Compound  Symmetry  Case  Method  Remark  ¹⁷O Fermi contact term [MHz]  Electron–nuclear dipolar coupling constant T for ¹⁷O (A∥ = A_iso + 2T) [MHz]  Quadrupolar coupling constant χ of oxygen-17 [MHz]  Voronoi spin population of the atom [electrons]
polar orthorhombic HfO2  No. 29  Sr_{Hf}-Sr_{Hf} associate, charge 0, spin 1, about C1 symmetry, nucleus: O with 1 O at 2.07 Å, 2 Hf at 2.10 to 2.11 Å and 1 Sr at 2.32 Å, with the most spin  PBEsol on HSE06 geometries  the electron may be partly the host's own  -19.3  -40.4  -7.67  0.518